Computed values

| formula | case | method | D(E) averaged from about 0.4 eV below to about 0.4 eV above EF [states/eV per atom] | spin polarization near the Fermi level [%] | net magnetic moment of the simulation cell (spin only) [μB] | highest spin magnetic moment among all atomic sites [μB] |
|---|---|---|---|---|---|---|
| phi-Al10Mn3 | As_Al (12-fold site), 1/20 substitution | r²SCAN | 0.382 | -15.20 | 11.02 | 2.098 |